Computed values

Si2CN4 (Aea2), W on Si's site, with the pure elements as reservoirs; DFT-HSE06 (remark: a hybrid suits this metal reservoir poorly; not checked against measurements); formation energy for EF in the middle of the band gap: 4.74 eV; preferred defect charge q with the electron chemical potential at mid-gap: 0.00 e; E_f(q = +2, EF = E_VBM): 0.74 eV; E_f(q = +1, EF = E_VBM): 2.08 eV; E_f(q = 0, EF = E_VBM): 4.74 eV; E_f(q = -1, EF = E_VBM): 9.10 eV
cubic SrTiO3 (Pm-3m), K on Sr's site, with the pure elements as reservoirs; rev-vdW-DF2 with HSE06 band edges (remark: the perfect host is probably unstable at 0 K; not checked against measurements); formation energy for EF in the middle of the band gap: 3.48 eV; preferred defect charge q with the electron chemical potential at mid-gap: -1 e
ordered GeSe0.25S0.75 (P-1, no. 2), point defect Br_S, an ordered alloy, on the 2i site with 3 Ge neighbours at a mean 2.44 Å, with the pure elements as reservoirs; DFT-HSE06 (remark: not checked against measurements); formation energy for EF in the middle of the band gap: 0.51 eV; preferred defect charge q with the electron chemical potential at mid-gap: 1 e; E_f(q = +1, EF = E_VBM): -0.30 eV; E_f(q = -1, EF = E_VBM): 2.58 eV
ordered Mg0.75Cd0.25Te (P-43m, no. 215), point defect As_Te, an ordered alloy, with the pure elements as reservoirs; rev-vdW-DF2 with HSE06 band edges (remark: not checked against measurements); formation energy for EF in the middle of the band gap: 1.24 eV; preferred defect charge q with the electron chemical potential at mid-gap: -1 e
ordered Ga0.125Al0.875N (Cm, no. 8), point defect Nb_Al, an ordered alloy, on the 4b site with 4 N neighbours at a mean 1.89 Å, with the pure elements as reservoirs; DFT-HSE06 (remark: a hybrid suits this metal reservoir poorly; not checked against measurements); formation energy for EF in the middle of the band gap: 2.92 eV; preferred defect charge q with the electron chemical potential at mid-gap: 2 e; E_f(q = +2, EF = E_VBM): -2.31 eV; E_f(q = +1, EF = E_VBM): 0.40 eV; E_f(q = 0, EF = E_VBM): 3.90 eV; E_f(q = -1, EF = E_VBM): 9.02 eV
rhombohedral Bi2Te3 (R-3m, no. 166), point defect I_Te, on the 3a site with 6 Bi neighbours at a mean 3.27 Å, with the pure elements as reservoirs; DFT-HSE06 (remark: not checked against measurements); formation energy for EF in the middle of the band gap: -0.17 eV; preferred defect charge q with the electron chemical potential at mid-gap: 1 e; E_f(q = +1, EF = E_VBM): -0.60 eV
As2Se3 (C2/m, no. 12), point defect Nb_As, on the 4i site with 6 Se neighbours at a mean 2.68 Å, with the pure elements as reservoirs; r2SCAN+rVV10 with HSE06 band edges (remark: not checked against measurements); formation energy for EF in the middle of the band gap: -1.88 eV; preferred defect charge q with the electron chemical potential at mid-gap: 2 e
3R-MoS2, point defect Pd_Mo, with the pure elements as reservoirs; rev-vdW-DF2 with HSE06 band edges (remark: a lower state may be missing; not checked against measurements); formation energy for EF in the middle of the band gap: 4.93 eV; preferred defect charge q with the electron chemical potential at mid-gap: -1 e
zinc-blende BP (F-43m, no. 216), point defect Pd_B, with the pure elements as reservoirs; rev-vdW-DF2 with HSE06 band edges (remark: not checked against measurements); formation energy for EF in the middle of the band gap: 3.83 eV; preferred defect charge q with the electron chemical potential at mid-gap: 0.00 e
ordered In0.75Al0.25As (P-43m, no. 215), point defect Li_In, an ordered alloy, with the pure elements as reservoirs; DFT-HSE06 (remark: not checked against measurements); formation energy for EF in the middle of the band gap: 1.15 eV; preferred defect charge q with the electron chemical potential at mid-gap: -2 e; E_f(q = 0, EF = E_VBM): 1.57 eV; E_f(q = -1, EF = E_VBM): 1.79 eV; E_f(q = -2, EF = E_VBM): 2.18 eV
MgAl2O4 spinel, point defect Ti_i, with the pure elements as reservoirs; DFT-HSE06 (remark: a lower state may be missing; a hybrid suits this metal reservoir poorly; not checked against measurements); formation energy for EF in the middle of the band gap: 2.15 eV; preferred defect charge q with the electron chemical potential at mid-gap: 3 e; E_f(q = +4, EF = E_VBM): -10.96 eV; E_f(q = +3, EF = E_VBM): -8.62 eV; E_f(q = +2, EF = E_VBM): -4.42 eV; E_f(q = +1, EF = E_VBM): 1.80 eV
ordered ZnSe0.25S0.75 (P-43m, no. 215), point defect Br_S, an ordered alloy, with the pure elements as reservoirs; r2SCAN with HSE06 band edges (remark: not checked against measurements); formation energy for EF in the middle of the band gap: 0.54 eV; preferred defect charge q with the electron chemical potential at mid-gap: 1 e